At the r2SCAN level, MnIrB (space group Pm) shows an E<sub>form</sub> of -0.38 eV per atom.
At the r2SCAN level, MgZn<sub>3</sub>O<sub>4</sub> (space group No. 8) shows an E<sub>form</sub> of -1.95 eV per atom.
At the r2SCAN level, Sc2MoN (space group P4mm) shows an E<sub>form</sub> of -1.07 eV per atom.
At the r2SCAN+rVV10 level, BiNbSb<sub>2</sub>Te<sub>6</sub> (space group No. 157) shows an E<sub>form</sub> of -0.16 eV per atom.
At the r2SCAN level, Heusler Fe<sub>2</sub>TiSn (space group No. 225) shows an E<sub>form</sub> of -0.12 eV per atom.
According to r2SCAN+rVV10, CoGaSb2 (space group Cmce) has an E<sub>form</sub> of 0.06 eV per atom.
According to r2SCAN, Ba2Fe3IrAs4 (space group P4/nmm) has an E<sub>form</sub> of -0.70 eV per atom.
According to r2SCAN, lithiated spinel LiVO<sub>2</sub> has an E<sub>form</sub> of -2.54 eV per atom.
At the r2SCAN+rVV10 level, RhZrSbSe<sub>5</sub> (space group No. 12) shows an E<sub>form</sub> of -0.82 eV per atom.
At the r2SCAN level, Cu3ScO3 (space group P2221) shows an E<sub>form</sub> of -1.63 eV per atom.
At the r2SCAN+rVV10 level, RhNb<sub>2</sub>O<sub>7</sub> (space group No. 20) shows an E<sub>form</sub> of -2.29 eV per atom.
At the r2SCAN level, CuZn2GaS4 (space group I-4) shows an E<sub>form</sub> of -0.84 eV per atom.
At the r2SCAN+rVV10 level, Na<sub>17</sub>Nd<sub>11</sub>Bi<sub>8</sub>O<sub>36</sub> (space group No. 8) shows an E<sub>form</sub> of -2.32 eV per atom.
At the r2SCAN level, Ba<sub>3</sub>GaTiN<sub>4</sub> (space group No. 15) shows an E<sub>form</sub> of -1.05 eV per atom.
At the SCAN level, SiSCl<sub>2</sub> (space group No. 33) shows an E<sub>form</sub> of -1.19 eV per atom.
According to r2SCAN+rVV10, BiTeS<sub>4</sub> (space group No. 1) has an E<sub>form</sub> of -0.14 eV per atom.
At the r2SCAN level, Ag<sub>2</sub>HfSiO<sub>5</sub> (space group No. 19) shows an E<sub>form</sub> of -2.25 eV per atom.
According to r2SCAN+rVV10, BiCu(CO3)2 (space group P21/c) has an E<sub>form</sub> of -1.24 eV per atom.
According to r2SCAN, SrCoMnN<sub>2</sub> (space group No. 63) has an E<sub>form</sub> of -0.56 eV per atom.
According to r2SCAN, BaAuInO4 (space group P-4) has an E<sub>form</sub> of -1.62 eV per atom.
At the r2SCAN level, FePdSi (space group Pnma) shows an E<sub>form</sub> of -0.35 eV per atom.
At the r2SCAN level, ReRu<sub>2</sub>Ir<sub>5</sub> (space group No. 123) shows an E<sub>form</sub> of -0.07 eV per atom.
According to r2SCAN+rVV10, HgZnSn<sub>2</sub>Sb<sub>4</sub> (space group No. 82) has an E<sub>form</sub> of -0.02 eV per atom.
According to r2SCAN+rVV10, La<sub>2</sub>Ni<sub>2</sub>Se<sub>5</sub> (space group No. 14) has an E<sub>form</sub> of -1.41 eV per atom.